Relaxed structures from a DFT study of these cases:
- an N dangling bond (backed by three Ga) with Se in place of the N near the interface of Si3N4 on the polar faces of GaN
- an N dangling bond (backed by three Ga) near the interface of Si3N4 on the polar faces of GaN

They can include metastable forms and reference structures, such as a clean host or a free molecule. Learned potentials proposed many of the starting structures, and made any amorphous part.

A periodic cell (Ga75H20N145SeSi50, charge +1, net moment 1 μB), relaxed in r2SCAN:
291
Lattice="11.4786 0 0 -0.4415 11.4701 0 -0.2932 -0.2245 23.9293" pbc="T T T"
H 7.176 10.43 0.025
Se 8.192 7.448 0.301
N 10.152 1.237 0.441
N 0.063 6.624 0.52
N 9.189 4.377 0.677
N 1.677 0.466 0.833
N 6.97 2.004 0.788
N 3.819 2.721 0.833
N 0.757 3.575 0.829
N 6.074 4.959 0.762
N 2.108 8.88 0.836
N 10.552 9.702 0.785
N 4.28 11.108 0.787
N 3.049 5.78 0.854
N 5.14 8.119 0.913
N 7.377 10.501 1.012
Ga 8.729 2.481 1.254
Ga 10.28 7.894 1.344
Ga 9.214 10.998 1.337
Ga 0.391 1.698 1.367
Ga 5.647 3.173 1.42
Ga 10.948 4.878 1.415
Ga 4.729 6.275 1.426
Ga 1.796 7.038 1.367
Ga 0.835 10.236 1.411
Ga 6.482 0.34 1.472
Ga 3.353 0.927 1.465
Ga 2.571 4.096 1.465
Ga 7.786 5.403 1.481
Ga 3.829 9.381 1.519
Ga 6.809 8.775 1.595
N 0.339 1.756 3.339
N 8.779 2.515 3.268
N 10.954 4.846 3.332
N 1.678 7.106 3.348
N 10.096 7.864 3.278
N 9.2 10.954 3.303
N 6.507 0.221 3.414
N 3.455 0.966 3.411
N 5.635 3.275 3.375
N 2.556 4.017 3.405
N 7.856 5.557 3.37
N 4.796 6.333 3.389
N 3.88 9.388 3.43
N 0.797 10.145 3.372
N 6.968 8.645 3.463
Ga 1.666 0.471 4.007
Ga 10.078 1.254 4.004
Ga 6.995 2.018 3.979
Ga 3.882 2.75 4.042
Ga 0.792 3.522 4.004
Ga 9.207 4.274 3.989
Ga 6.072 5.043 4.035
Ga 3.005 5.819 3.993
Ga -0.064 6.61 4.017
Ga 8.33 7.357 3.98
Ga 2.096 8.877 4.041
Ga 10.514 9.67 3.984
Ga 7.438 10.462 4.027
Ga 5.192 8.098 4.075
Ga 4.32 11.179 4.077
N 6.994 2.002 5.939
N 9.202 4.287 5.93
N 8.328 7.359 5.924
N 10.512 9.659 5.934
N 1.673 0.471 5.97
N 10.08 1.237 5.959
N 3.888 2.756 5.985
N 0.796 3.523 5.954
N 6.101 5.046 5.965
N 3.006 5.818 5.95
N -0.082 6.596 5.956
N 5.21 8.109 5.997
N 2.112 8.887 5.98
N 7.439 10.43 5.965
N 4.327 11.174 6.011
Ga 6.544 0.223 6.614
Ga 3.431 0.98 6.637
Ga 0.366 1.746 6.635
Ga 8.75 2.505 6.596
Ga 5.659 3.256 6.604
Ga 2.562 4.036 6.61
Ga 10.967 4.801 6.596
Ga 7.873 5.57 6.561
Ga 4.768 6.312 6.61
Ga 1.696 7.097 6.602
Ga 10.085 7.888 6.599
Ga 6.992 8.635 6.577
Ga 3.878 9.385 6.625
Ga 0.793 10.164 6.632
Ga 9.203 10.925 6.619
N 8.75 2.507 8.541
N 5.658 3.246 8.549
N 10.983 4.8 8.542
N 7.872 5.577 8.494
N 1.707 7.097 8.538
N 10.098 7.913 8.545
N 6.989 8.634 8.517
N 6.538 0.203 8.567
N 3.435 0.977 8.585
N 0.379 1.738 8.602
N 2.567 4.028 8.563
N 4.779 6.298 8.55
N 3.882 9.366 8.558
N 0.806 10.158 8.598
N 9.206 10.918 8.572
Ga 9.195 4.311 9.131
Ga -0.065 6.61 9.141
Ga 8.326 7.363 9.125
Ga 5.227 8.091 9.146
Ga 10.077 1.237 9.202
Ga 6.984 1.988 9.196
Ga 3.888 2.76 9.225
Ga 0.824 3.523 9.249
Ga 6.121 5.027 9.161
Ga 3.003 5.809 9.205
Ga 2.124 8.867 9.229
Ga 7.435 10.404 9.191
Ga 4.308 11.15 9.185
Ga 1.697 0.452 9.294
Ga 10.536 9.687 9.289
N 8.341 7.382 11.038
N 10.059 1.248 11.138
N 9.192 4.345 11.053
N 6.138 4.99 11.108
N 3.001 5.807 11.147
N -0.065 6.641 11.058
N 5.243 8.052 11.079
N 4.272 11.099 11.118
N 6.988 1.964 11.159
N 3.892 2.762 11.176
N 0.823 3.533 11.243
N 2.142 8.837 11.182
N 7.426 10.397 11.156
N 1.714 0.435 11.275
N 10.55 9.747 11.318
Ga 6.473 0.157 11.716
Ga 8.769 2.569 11.7
Ga 10.955 4.873 11.653
Ga 7.866 5.627 11.719
Ga 4.793 6.256 11.706
Ga 10.088 7.903 11.734
Ga 6.995 8.592 11.707
Ga 5.665 3.222 11.777
Ga 1.671 7.054 11.816
Ga 3.929 9.287 11.755
Ga 3.488 0.97 11.869
Ga 0.344 1.717 11.858
Ga 2.6 4.057 11.926
Ga 9.123 11.004 11.87
Ga 0.925 10.107 12.011
H 0.197 1.521 13.394
N 6.104 -0.022 13.546
H 3.786 1.126 13.452
N 8.943 2.948 13.552
N 10.792 5.197 13.585
N 8.081 5.774 13.634
N 5.014 6.098 13.601
N 9.999 7.819 13.632
N 6.986 8.282 13.597
N 1.404 7.119 13.74
N 4.061 8.675 13.746
N 2.958 4.267 13.798
N 9.027 -0.014 13.931
N 5.584 3.128 13.862
H -0.014 4.532 13.999
N 1.571 9.807 13.957
H 6.557 3.373 14.084
Si 9.148 4.569 14.082
Si 8.403 7.416 14.148
H 4.265 9.613 14.126
Si 5.499 7.605 14.194
Si -0.216 6.832 14.261
H 0.449 2.655 14.443
Si 4.564 4.641 14.352
Si 2.387 8.327 14.479
H 9.326 10.958 14.476
Si 5.593 1.315 14.565
Si 6.962 11.161 14.616
Si 8.832 1.706 14.708
N 0.555 3.391 15.147
Si 0.897 10.588 15.247
N 7.253 1.36 15.276
Si 2.181 3.892 15.262
N 1.521 0.796 15.499
N 9.206 4.322 15.749
N 10.671 10.633 15.674
N 3.373 2.723 15.846
N 4.657 0.44 15.901
N 10.095 1.827 15.909
N 5.699 7.635 15.907
N 8.473 7.847 15.859
N 6.598 10.162 15.931
N -0.381 6.778 16.013
N 4.721 4.816 16.085
Si 10.617 3.45 16.165
N 2.808 8.031 16.172
Si -0.102 0.795 16.273
Si 3.023 1.159 16.27
H 9.054 5.114 16.358
N 1.965 5.241 16.394
Si 7.043 8.575 16.439
Si 9.812 7.572 16.892
Si 4.38 7.914 16.899
N 1.293 10.02 16.894
Si 5.274 10.85 16.913
Si 4.549 3.323 16.973
H 6.43 2.039 17.059
Si 0.513 5.74 17.141
Si 3.46 5.376 17.197
Si -0.359 10.186 17.29
N 4.256 9.563 17.533
N 11.082 4.196 17.607
Si 2.518 9.159 17.595
N 5.705 2.341 17.717
H 6.813 6.031 17.843
N 2.597 1.325 17.92
N 10.31 8.903 17.938
N -0.144 0.301 18.001
N 9.405 6.424 18.09
N 4.077 6.681 18.101
N 6.861 0.102 18.178
N 3.508 3.983 18.196
N 7.096 8.75 18.159
H 2.039 0.59 18.326
H 8.765 2.123 18.629
N 0.621 6.74 18.578
Si 7.937 5.967 18.789
Si 2.684 2.705 18.921
Si 7.386 10.346 18.875
Si 10.079 3.869 19.045
Si 5.917 1.258 19.148
N 9.651 2.19 19.126
N 8.37 4.411 19.344
N 2.125 8.838 19.337
Si 10.372 0.671 19.416
Si 10.589 6.493 19.359
N 8.99 10.654 19.52
Si 10.13 9.284 19.634
Si 6.513 8.111 19.716
Si 4.288 6.252 19.816
Si 1.625 7.252 19.928
N 4.99 -0.101 19.963
N 1.319 3.002 19.962
N 3.84 2.268 20.095
N 10.956 4.96 20.063
N 5.443 4.882 20.165
N 2.58 5.84 20.263
N 7.505 6.84 20.254
N 9.915 7.757 20.313
N 4.909 7.907 20.278
N 6.668 9.736 20.327
N 6.412 2.45 20.373
Si 7.125 4.014 20.435
N 2.153 0.298 20.511
Si 1.151 4.632 20.598
N -0.018 9.869 20.604
Si 1.726 10.044 20.584
Si 4.904 3.347 20.745
Si 3.787 0.721 20.79
Si 4.769 9.705 20.805
N 10.995 0.919 21.139
Si 1.14 1.578 21.052
H -0.378 10.687 21.114
Si 8.729 7.287 21.435
N 0.729 7.354 21.549
H 0.187 8.219 21.516
N 3.143 9.85 21.693
Si 7.221 10.162 21.909
N 8.353 0.307 22.15
N 7.366 4.29 22.176
N 0.808 4.808 22.309
N 9.601 5.973 22.308
N 8.29 8.787 22.251
N 4.508 3.62 22.398
N 5.531 10.128 22.417
N 4.084 0.928 22.468
H 7.562 0.866 22.499
Si 9.819 1.258 22.499
N 1.678 2.28 22.536
N 10.133 3.024 22.511
H 5.471 6.103 22.561
Si -0.116 6.217 22.627
Si 8.977 4.364 22.824
Si 5.77 4.707 22.934
Si 3.424 2.394 23.041
Si 0.395 3.342 23.036
Si 4.037 10.82 22.968
H 1.887 8.664 23.744
H 10.227 9.474 23.693
H 4.905 7.949 23.824

A periodic cell (Ga75H20N145SeSi50, charge +2), relaxed in r2SCAN:
291
Lattice="11.4786 0 0 -0.4415 11.4701 0 -0.2932 -0.2245 23.9293" pbc="T T T"
H 7.234 10.666 0.036
Se 8.212 7.646 0.148
N 10.154 1.257 0.462
N 0.057 6.642 0.498
N 9.19 4.417 0.659
N 6.066 4.998 0.724
N 1.678 0.492 0.834
N 6.967 2.039 0.777
N 3.816 2.739 0.828
N 0.751 3.592 0.824
N 3.046 5.801 0.831
N 2.101 8.903 0.833
N 10.565 9.751 0.775
N 4.274 11.128 0.803
N 5.13 8.147 0.893
N 7.386 10.586 1.028
Ga 8.73 2.483 1.266
Ga 10.318 7.94 1.321
Ga 0.397 1.724 1.384
Ga 5.632 3.198 1.409
Ga 10.955 4.905 1.409
Ga 4.718 6.306 1.415
Ga 1.797 7.059 1.357
Ga 0.85 10.268 1.429
Ga 9.233 11.037 1.374
Ga 6.457 0.393 1.499
Ga 3.349 0.951 1.478
Ga 2.569 4.119 1.456
Ga 7.755 5.329 1.465
Ga 6.771 8.868 1.549
Ga 3.815 9.402 1.531
N 10.095 7.89 3.243
N 0.341 1.779 3.346
N 8.778 2.541 3.265
N 10.955 4.869 3.321
N 7.855 5.601 3.318
N 1.676 7.129 3.335
N 9.208 10.978 3.32
N 6.503 0.25 3.425
N 3.455 0.991 3.416
N 5.637 3.304 3.361
N 2.557 4.041 3.395
N 4.793 6.36 3.371
N 6.972 8.673 3.407
N 3.881 9.41 3.432
N 0.802 10.168 3.379
Ga 1.668 0.495 4.023
Ga 10.082 1.282 4.018
Ga 6.992 2.048 3.991
Ga 3.881 2.776 4.044
Ga 0.796 3.546 4.008
Ga 9.214 4.302 3.982
Ga 6.062 5.073 4.027
Ga 3.002 5.841 3.992
Ga -0.063 6.632 4.01
Ga 8.332 7.396 3.96
Ga 2.097 8.894 4.048
Ga 10.52 9.693 3.993
Ga 7.439 10.488 4.027
Ga 5.197 8.12 4.065
Ga 4.316 11.201 4.089
N 6.995 2.022 5.939
N 9.199 4.31 5.914
N 6.105 5.067 5.949
N 3.008 5.837 5.943
N -0.083 6.615 5.944
N 8.329 7.38 5.898
N 10.515 9.674 5.933
N 1.674 0.489 5.976
N 10.08 1.257 5.963
N 3.89 2.776 5.982
N 0.797 3.543 5.952
N 5.217 8.127 5.983
N 2.115 8.903 5.98
N 7.439 10.445 5.957
N 4.327 11.191 6.015
Ga 6.545 0.24 6.617
Ga 3.433 0.999 6.645
Ga 0.368 1.765 6.643
Ga 8.75 2.527 6.599
Ga 5.66 3.277 6.607
Ga 2.564 4.055 6.614
Ga 10.968 4.82 6.593
Ga 7.874 5.593 6.557
Ga 4.77 6.332 6.607
Ga 1.697 7.113 6.604
Ga 10.085 7.905 6.598
Ga 6.994 8.652 6.578
Ga 3.882 9.4 6.627
Ga 0.796 10.18 6.641
Ga 9.204 10.941 6.622
N 8.751 2.521 8.539
N 5.66 3.26 8.546
N 10.983 4.812 8.536
N 7.874 5.591 8.486
N 4.781 6.31 8.543
N 1.708 7.107 8.536
N 10.098 7.924 8.54
N 6.992 8.645 8.512
N 6.541 0.214 8.565
N 3.438 0.989 8.588
N 0.382 1.75 8.604
N 2.57 4.04 8.561
N 3.886 9.375 8.556
N 0.809 10.169 8.6
N 9.208 10.93 8.57
Ga 9.196 4.324 9.132
Ga -0.064 6.621 9.142
Ga 8.328 7.374 9.129
Ga 5.23 8.101 9.149
Ga 10.079 1.248 9.203
Ga 6.986 1.999 9.197
Ga 3.891 2.772 9.229
Ga 6.124 5.04 9.161
Ga 3.006 5.82 9.206
Ga 2.127 8.877 9.232
Ga 7.438 10.414 9.194
Ga 4.311 11.16 9.188
Ga 1.7 0.463 9.299
Ga 0.826 3.536 9.25
Ga 10.537 9.698 9.292
N 8.343 7.387 11.039
N 10.061 1.252 11.137
N 9.193 4.35 11.052
N 6.141 4.996 11.106
N 3.004 5.812 11.147
N -0.064 6.646 11.057
N 5.246 8.056 11.081
N 4.275 11.103 11.119
N 6.99 1.968 11.158
N 3.895 2.768 11.178
N 0.825 3.539 11.242
N 2.146 8.841 11.182
N 7.429 10.401 11.155
N 1.718 0.44 11.279
N 10.552 9.752 11.318
Ga 6.477 0.16 11.718
Ga 8.77 2.572 11.7
Ga 10.956 4.878 11.652
Ga 7.868 5.632 11.721
Ga 4.796 6.259 11.71
Ga 10.09 7.908 11.737
Ga 6.998 8.597 11.711
Ga 5.669 3.227 11.779
Ga 1.673 7.058 11.815
Ga 3.932 9.29 11.758
Ga 3.494 0.976 11.87
Ga 0.346 1.723 11.858
Ga 2.603 4.062 11.928
Ga 9.125 11.009 11.872
Ga 0.928 10.111 12.011
H 0.196 1.523 13.394
N 6.108 -0.034 13.548
H 3.805 1.128 13.456
N 8.942 2.943 13.554
N 10.794 5.193 13.584
N 8.084 5.772 13.637
N 5.018 6.092 13.605
N 10.002 7.817 13.636
N 6.989 8.282 13.601
N 1.408 7.111 13.739
N 4.064 8.669 13.75
N 2.967 4.257 13.801
N 9.028 -0.02 13.932
N 5.591 3.122 13.862
H -0.01 4.528 13.994
N 1.575 9.798 13.958
H 6.565 3.363 14.086
Si 9.15 4.565 14.081
Si 8.405 7.413 14.15
H 4.267 9.607 14.131
Si 5.502 7.599 14.196
Si -0.213 6.826 14.257
H 0.453 2.648 14.434
Si 4.574 4.631 14.353
Si 2.39 8.318 14.479
H 9.327 10.951 14.475
Si 5.592 1.303 14.563
Si 6.964 11.151 14.621
Si 8.831 1.699 14.709
N 0.561 3.38 15.144
Si 0.896 10.574 15.246
N 7.253 1.35 15.282
Si 2.187 3.877 15.261
N 1.52 0.782 15.498
N 9.213 4.315 15.749
N 10.67 10.618 15.678
N 3.378 2.705 15.849
N 4.661 0.421 15.906
N 10.097 1.817 15.91
N 5.702 7.626 15.912
N 8.474 7.842 15.866
N 6.603 10.155 15.943
N -0.375 6.769 16.012
N 4.731 4.796 16.09
Si 10.623 3.439 16.158
N 2.809 8.017 16.175
Si -0.102 0.783 16.269
Si 3.026 1.14 16.268
H 9.075 5.114 16.351
N 1.971 5.226 16.399
Si 7.042 8.567 16.447
Si 9.817 7.562 16.887
Si 4.38 7.899 16.899
N 1.292 10.005 16.896
Si 5.276 10.832 16.921
Si 4.558 3.299 16.975
H 6.438 2.011 17.072
Si 0.517 5.728 17.137
Si 3.468 5.353 17.197
Si -0.358 10.172 17.291
N 4.257 9.546 17.542
N 11.088 4.182 17.605
Si 2.52 9.148 17.592
N 5.709 2.311 17.728
H 6.82 5.984 17.772
N 2.596 1.299 17.919
N 10.314 8.888 17.945
N -0.139 0.286 18.004
N 9.408 6.414 18.087
N 4.082 6.661 18.103
N 6.86 0.065 18.218
N 3.516 3.961 18.201
N 7.084 8.734 18.174
H 2.015 0.573 18.309
H 8.776 2.1 18.627
N 0.615 6.73 18.58
Si 7.931 5.92 18.73
Si 2.692 2.678 18.915
Si 7.393 10.317 18.918
Si 10.082 3.85 19.032
N 9.656 2.172 19.134
Si 5.912 1.229 19.163
N 8.366 4.377 19.315
N 2.127 8.824 19.344
Si 10.378 0.654 19.412
Si 10.583 6.483 19.358
N 8.999 10.643 19.531
Si 10.124 9.272 19.632
Si 6.504 8.069 19.711
Si 4.278 6.219 19.81
Si 1.624 7.236 19.92
N 5 -0.16 19.999
N 1.334 2.982 19.968
N 3.865 2.219 20.073
N 10.948 4.944 20.059
N 5.439 4.849 20.161
N 7.48 6.767 20.207
N 2.573 5.819 20.261
N 9.875 7.75 20.326
N 4.904 7.878 20.293
N 6.422 2.419 20.386
Si 7.122 3.989 20.413
N 6.748 9.647 20.392
N 2.15 0.274 20.518
Si 1.149 4.614 20.588
N -0.029 9.842 20.62
Si 1.714 10.021 20.59
Si 4.909 3.311 20.74
Si 3.788 0.685 20.793
Si 4.728 9.648 20.835
N 10.996 0.896 21.149
Si 1.141 1.559 21.055
H -0.384 10.674 21.112
Si 8.698 7.157 21.38
N 0.712 7.334 21.532
H 0.181 8.205 21.505
N 3.113 9.819 21.722
Si 7.165 10.043 21.998
N 8.383 0.163 22.226
N 7.36 4.286 22.158
N 0.797 4.791 22.301
N 9.588 5.931 22.298
N 4.498 3.609 22.386
N 4.076 0.915 22.472
Si 9.829 1.216 22.514
N 1.673 2.267 22.54
N 10.116 2.992 22.515
H 5.466 6.114 22.522
N 8.066 8.452 22.456
N 5.489 10.07 22.451
H 7.6 0.723 22.599
Si -0.118 6.204 22.611
Si 8.968 4.331 22.805
Si 5.758 4.714 22.889
Si 3.416 2.386 23.037
Si 0.389 3.329 23.033
Si 4.006 10.808 22.985
H 1.885 8.698 23.742
H 10.303 9.565 23.685
H 4.865 7.984 23.804

A periodic cell (Ga75H20N145SeSi50, charge +2), relaxed in r2SCAN:
291
Lattice="11.4786 0 0 -0.4415 11.4701 0 -0.2932 -0.2245 23.9293" pbc="T T T"
H 7.187 10.42 0.017
Se 8.202 7.41 0.314
N 10.155 1.23 0.437
N 0.067 6.618 0.522
N 9.194 4.365 0.678
N 6.972 1.997 0.795
N 3.822 2.715 0.834
N 0.759 3.57 0.83
N 6.077 4.948 0.767
N 2.116 8.873 0.831
N 10.553 9.69 0.781
N 4.283 11.104 0.784
N 1.679 0.464 0.859
N 3.051 5.772 0.878
N 5.146 8.111 0.906
N 7.382 10.492 1.006
Ga 8.733 2.469 1.255
Ga 9.217 10.987 1.332
Ga 0.382 1.698 1.371
Ga 5.649 3.165 1.427
Ga 10.948 4.871 1.42
Ga 4.745 6.271 1.427
Ga 1.793 7.039 1.374
Ga 10.279 7.886 1.351
Ga 0.835 10.22 1.404
Ga 6.489 0.328 1.47
Ga 3.367 0.921 1.469
Ga 2.57 4.077 1.471
Ga 7.793 5.388 1.495
Ga 3.837 9.375 1.515
Ga 6.819 8.767 1.582
N 0.342 1.75 3.34
N 8.782 2.507 3.268
N 10.957 4.838 3.335
N 1.681 7.098 3.349
N 10.1 7.856 3.283
N 9.204 10.946 3.3
N 6.512 0.212 3.412
N 3.458 0.958 3.412
N 5.637 3.266 3.379
N 2.559 4.011 3.408
N 7.859 5.543 3.383
N 4.798 6.324 3.387
N 3.884 9.38 3.426
N 0.801 10.138 3.366
N 6.974 8.635 3.454
Ga 1.668 0.463 4.007
Ga 10.08 1.244 4.003
Ga 6.999 2.009 3.98
Ga 3.885 2.741 4.046
Ga 0.794 3.515 4.008
Ga 9.211 4.263 3.995
Ga 6.074 5.033 4.039
Ga 3.008 5.812 3.998
Ga -0.062 6.602 4.02
Ga 8.333 7.347 3.981
Ga 2.101 8.872 4.039
Ga 10.516 9.663 3.983
Ga 7.443 10.452 4.023
Ga 5.198 8.091 4.071
Ga 4.326 11.17 4.076
N 6.998 1.995 5.94
N 9.206 4.279 5.935
N 8.332 7.352 5.925
N 10.517 9.652 5.933
N 1.677 0.463 5.969
N 10.084 1.23 5.959
N 3.891 2.749 5.988
N 0.8 3.516 5.957
N 6.103 5.039 5.969
N 3.01 5.811 5.953
N -0.078 6.588 5.958
N 5.214 8.101 5.994
N 2.116 8.881 5.978
N 7.443 10.422 5.962
N 4.331 11.167 6.011
Ga 6.548 0.215 6.611
Ga 3.434 0.972 6.636
Ga 0.37 1.738 6.635
Ga 8.754 2.497 6.596
Ga 5.663 3.248 6.605
Ga 2.566 4.029 6.612
Ga 10.972 4.794 6.597
Ga 7.877 5.564 6.561
Ga 4.772 6.306 6.611
Ga 1.7 7.091 6.602
Ga 10.088 7.882 6.597
Ga 6.996 8.628 6.575
Ga 3.882 9.377 6.622
Ga 0.796 10.157 6.631
Ga 9.207 10.917 6.616
N 8.754 2.5 8.543
N 10.987 4.794 8.545
N 7.876 5.571 8.496
N 1.711 7.09 8.54
N 10.102 7.907 8.544
N 6.993 8.628 8.515
N 6.542 0.197 8.566
N 3.439 0.971 8.587
N 0.384 1.731 8.603
N 5.661 3.24 8.552
N 2.571 4.022 8.567
N 4.782 6.292 8.553
N 3.886 9.359 8.556
N 0.811 10.153 8.598
N 9.21 10.913 8.571
Ga 9.199 4.305 9.129
Ga -0.062 6.605 9.139
Ga 8.329 7.357 9.122
Ga 5.231 8.086 9.142
Ga 10.082 1.23 9.2
Ga 6.99 1.98 9.192
Ga 3.892 2.753 9.222
Ga 0.826 3.517 9.246
Ga 6.126 5.022 9.157
Ga 3.007 5.803 9.203
Ga 2.128 8.862 9.225
Ga 7.44 10.398 9.186
Ga 4.313 11.144 9.18
Ga 1.701 0.447 9.293
Ga 10.539 9.681 9.283
N 8.344 7.376 11.037
N 10.064 1.244 11.14
N 9.196 4.34 11.053
N 6.143 4.986 11.11
N -0.061 6.636 11.059
N 5.247 8.046 11.079
N 4.276 11.093 11.116
N 6.993 1.958 11.16
N 3.896 2.757 11.182
N 0.827 3.529 11.246
N 3.006 5.801 11.154
N 2.145 8.831 11.182
N 7.432 10.391 11.152
N 1.718 0.431 11.28
N 10.553 9.741 11.317
Ga 6.48 0.149 11.707
Ga 8.773 2.564 11.698
Ga 10.957 4.868 11.65
Ga 7.872 5.623 11.713
Ga 4.801 6.252 11.7
Ga 10.091 7.898 11.728
Ga 7 8.588 11.701
Ga 3.932 9.282 11.747
Ga 5.673 3.217 11.768
Ga 1.673 7.051 11.81
Ga 3.494 0.961 11.865
Ga 0.347 1.713 11.861
Ga 2.604 4.049 11.911
Ga 9.128 10.999 11.864
Ga 0.925 10.102 12.002
H 0.201 1.534 13.4
N 6.113 -0.035 13.539
H 3.81 1.126 13.453
N 8.941 2.946 13.554
N 10.79 5.194 13.586
N 8.079 5.774 13.635
N 5.016 6.093 13.604
N 10.001 7.81 13.629
N 6.986 8.28 13.595
N 1.412 7.103 13.743
N 4.062 8.668 13.745
N 2.973 4.265 13.815
N 9.035 -0.018 13.929
N 5.59 3.123 13.87
H -0.02 4.526 13.997
N 1.565 9.79 13.958
H 6.568 3.361 14.082
Si 9.148 4.565 14.084
Si 8.403 7.417 14.149
H 4.266 9.608 14.121
Si 5.501 7.609 14.195
Si -0.217 6.824 14.264
Si 4.595 4.633 14.364
Si 5.605 1.303 14.549
H 0.451 2.663 14.452
Si 2.392 8.322 14.479
H 9.334 10.954 14.473
Si 6.971 11.152 14.609
Si 8.837 1.7 14.705
N 0.552 3.399 15.158
Si 0.896 10.581 15.247
N 7.256 1.352 15.269
Si 2.165 3.914 15.284
N 1.525 0.791 15.492
N 10.673 10.631 15.677
N 9.204 4.326 15.754
N 4.659 0.453 15.891
N 10.098 1.828 15.908
N 3.352 2.745 15.857
N 5.702 7.632 15.907
N 8.476 7.85 15.858
N 6.596 10.159 15.926
N -0.378 6.781 16.016
N 4.733 4.818 16.093
Si 10.61 3.452 16.177
N 2.814 8.028 16.173
Si -0.102 0.794 16.271
Si 3.027 1.158 16.257
H 9.045 5.119 16.361
N 1.968 5.256 16.405
Si 7.045 8.574 16.441
Si 9.813 7.577 16.896
Si 4.387 7.916 16.902
N 1.296 10.019 16.893
Si 5.281 10.859 16.908
Si 4.56 3.33 16.981
H 6.435 2.038 17.057
Si 3.467 5.384 17.207
Si 0.508 5.747 17.15
Si -0.356 10.188 17.295
N 4.253 9.571 17.521
N 11.081 4.202 17.619
Si 2.518 9.16 17.6
N 5.704 2.334 17.712
N 2.6 1.334 17.909
H 6.817 6.034 17.852
N 10.318 8.903 17.943
N -0.134 0.307 18.001
N 9.408 6.427 18.093
N 4.083 6.686 18.105
N 6.86 0.105 18.171
N 3.51 3.984 18.192
N 7.096 8.751 18.156
H 2.002 0.612 18.287
N 0.624 6.735 18.589
H 8.748 2.128 18.659
Si 7.94 5.977 18.8
Si 2.686 2.705 18.925
Si 7.384 10.348 18.872
N 9.652 2.194 19.123
Si 10.071 3.871 19.053
Si 5.917 1.255 19.152
N 2.126 8.837 19.335
Si 10.373 0.674 19.415
N 8.374 4.419 19.352
Si 10.585 6.505 19.364
N 8.99 10.66 19.505
Si 10.128 9.29 19.642
Si 6.516 8.117 19.718
Si 4.298 6.26 19.826
Si 1.63 7.255 19.938
N 4.991 -0.096 19.958
N 1.324 3.009 19.963
N 3.846 2.269 20.089
N 10.96 4.969 20.073
N 5.445 4.884 20.164
N 2.587 5.841 20.265
N 7.511 6.852 20.26
N 9.924 7.76 20.317
N 4.911 7.91 20.278
N 6.658 9.745 20.32
N 6.415 2.455 20.366
Si 7.127 4.018 20.441
N 2.156 0.304 20.5
Si 1.168 4.637 20.606
N -0.014 9.874 20.603
Si 1.73 10.05 20.582
Si 4.906 3.349 20.746
Si 3.789 0.721 20.79
Si 4.783 9.715 20.807
Si 1.14 1.578 21.05
N 10.998 0.92 21.133
H -0.373 10.69 21.116
Si 8.724 7.337 21.447
H 0.195 8.221 21.521
N 0.738 7.357 21.556
N 3.148 9.859 21.685
Si 7.253 10.146 21.902
N 8.357 0.312 22.134
N 7.368 4.286 22.18
N 0.814 4.807 22.313
N 9.604 5.979 22.306
N 8.302 8.808 22.255
N 4.508 3.621 22.398
N 5.542 10.133 22.413
N 4.087 0.928 22.467
H 7.558 0.869 22.464
Si 9.817 1.255 22.494
N 1.678 2.274 22.538
N 10.138 3.023 22.507
H 5.476 6.098 22.568
Si -0.11 6.22 22.633
Si 8.978 4.358 22.827
Si 5.775 4.702 22.942
Si 3.428 2.39 23.042
Si 0.394 3.337 23.038
Si 4.05 10.82 22.965
H 1.895 8.653 23.739
H 10.206 9.453 23.689
H 4.91 7.941 23.817
